| crystal | symmetry | theory | interband ε2 at 0.5 eV | interband ε2 at 0.75 eV | interband ε2 at 1 eV | interband ε2 at 1.25 eV | interband ε2 at 1.5 eV | interband ε2 at 2 eV |
|---|---|---|---|---|---|---|---|---|
| TmCuSb₂ | #129 | r2SCAN meta-GGA | 22 | 19 | 16 | 15 | 16 | 16 |